Calculated properties

## bare NiSi(010), in the setting Pnma, whose b is the shortest axis, C atom (bonded to 2 H and 2 C; one of 2 alike) of intact adsorbed BuSH, coverage 0.89 per nm²
RPBE ΔSCF on r2SCAN+rVV10 geometries results
remark: not checked against measurements; the thin slab distorts; the surface is metastable, as it has a lower form; at best metastable, as a reacted form is lower; the hole is probably overscreened in this small cell
core-level C 1s binding-energy shift (relative to C bonded to 2 H and 2 C in gaseous BuSH, the lower in binding energy of 2 such, after adding the adsorbate-free surface's work function): -0.98 eV